crystal & case & theory & remark & mean polar displacement of Mg along a [Å] & mean polar displacement of Mg along b [Å] & mean polar displacement of Mg along c [Å] & ionic polarization from formal charges [μC/cm²] \\
\hline
rock-salt MgO with 4 Y for Mg and 2 Mg vacancies in 16 formula units & lowest arrangement found, stress-free, space group C2, pseudocubic axes a ≤ b ≤ c & LDA & not checked against measurements; includes local shifts around the defects & 0.000 & 0.005 & 0.005 & 0.3 \\
rocksalt MgO with 1 Sc_Mg and 1 N_O per 16 f.u. & lowest-energy config. found, stress = 0, SG I4mm, pseudocubic a ≤ b ≤ c & r2SCAN+rVV10 & not checked against measurements; includes local shifts around the defects & 0.000 & 0.000 & 0.004 & 2.2 \\